DFT results

- α-cristobalite SiO2(101) surface with 4.9 single silanol groups/nm², reaction O-SiCl3* + H2O2 → O-SiCl2(OOH)* + HCl (co-reactant's ligand exchange; following O-H* + SiCl4 → O-SiCl3* + HCl; the grafted Si is bonded to one O of the surface), lateral cell size 1.63 nm²: transition-state theory on HSE06-D3(BJ)//r2SCAN+rVV10 with a ωB97M-V cluster correction (remark: r2SCAN+rVV10 missed its lab check on barriers) log_10 r for barrier crossing from the gas phase (r in s⁻¹ per unoccupied site, p = 1 Torr, T = 100 °C) -5.3, log_10 r for barrier crossing from the gas phase (r in s⁻¹ per unoccupied site, p = 1 Torr, T = 200 °C) -4.2, log_10 r for barrier crossing from the gas phase (r in s⁻¹ per unoccupied site, p = 1 Torr, T = 300 °C) -3.5, log_10 r for barrier crossing from the gas phase (r in s⁻¹ per unoccupied site, p = 1 Torr, T = 400 °C) -3.0, log10 of the rate constant (s⁻¹) for reaction from the adsorbed state at 100 °C -1.7, log10 of the rate constant (s⁻¹) for reaction from the adsorbed state at 200 °C 0.8